Computed values

formula	symmetry	case	theory	remark	result
triiron silicide(0001) surface	P63/mmc, No. 194	t_film = 6.1 Å	v2-sregTM	-	electronic density of states near the Fermi level (within about 0.2 eV) 0.834 states/eV per atom; spin polarization P close to the Fermi level -26.31 %; highest spin magnetic moment among all atomic sites 2.227 μB
Ag2Al(001) surface	P4/nmm, No. 129	t_film = 12.0 Å	HSE06	-	electronic density of states near the Fermi level (within about 0.2 eV) 0.405 states/eV per atom
AgCu2	-	(11-20) thin film, slab thickness ca. 8 Å, Miller indices {211} in the underlying cubic lattice, Pt substitution at the outermost Ag positions	PBEsol	-	electronic density of states near the Fermi level (within about 0.2 eV) 0.292 states/eV per atom
LiCaSn(11-20) surface	P-6m2, No. 187	t_film = 4.9 Å	HSE06	-	electronic density of states near the Fermi level (within about 0.2 eV) 0.317 states/eV per atom
MgYbGa4(11-20) surface	P-6m2, No. 187	t_film = 8.7 Å	r²SCAN	-	electronic density of states near the Fermi level (within about 0.2 eV) 0.692 states/eV per atom
RuRhPt2Al4(110) surface	P4mm, No. 99	t_film = 10.9 Å	HSE06	-	electronic density of states near the Fermi level (within about 0.2 eV) 0.260 states/eV per atom
V2CrB6(10-10) surface	P6/mmm, No. 191	t_film = 8.9 Å	r²SCAN	-	electronic density of states near the Fermi level (within about 0.2 eV) 0.379 states/eV per atom; spin polarization P close to the Fermi level -3.46 %; highest spin magnetic moment among all atomic sites 1.810 μB
La2Pd6B	R-3m, No. 166	-	r²SCAN	-	electronic density of states near the Fermi level (within about 0.2 eV) 0.286 states/eV per atom
MgY2S3	-	(100) film, about 8 Å thick ({110} on the underlying cubic axes)	PBEsol	-	electronic density of states near the Fermi level (within about 0.2 eV) 0.401 states/eV per atom
WRu5(10-10) surface	P-62m, No. 189	t_film = 8.2 Å	PBEsol	-	electronic density of states near the Fermi level (within about 0.2 eV) 1.283 states/eV per atom
Mg2CuAl	-	(0001) thin film, ≈13-Å-thick layer with the outermost Mg substituted by Cd, indices in the ordered crystal's lattice basis	vdW-DF3-opt2	-	electronic density of states near the Fermi level (within about 0.2 eV) 0.383 states/eV per atom
ScVB4	P6/mmm	(11-20) surface, 9.1 Å film	HSE06	-	electronic density of states near the Fermi level (within about 0.2 eV) 0.198 states/eV per atom
TaWMoSi6	I4mm	-	r²SCAN	-	electronic density of states near the Fermi level (within about 0.2 eV) 0.186 states/eV per atom
Mn3Fe4(101) surface	I4/mmm, No. 139	t_film = 8.2 Å	PBEsol	-	electronic density of states near the Fermi level (within about 0.2 eV) 1.392 states/eV per atom; spin polarization P close to the Fermi level 12.12 %; highest spin magnetic moment among all atomic sites 3.483 μB
WRuO4	Cmmm, No. 65	-	PBEsol	-	electronic density of states near the Fermi level (within about 0.2 eV) 0.464 states/eV per atom
SrNi2Si	Pmmn	(100) surface, 7.9 Å film	HSE06	doubtful	electronic density of states near the Fermi level (within about 0.2 eV) 0.297 states/eV per atom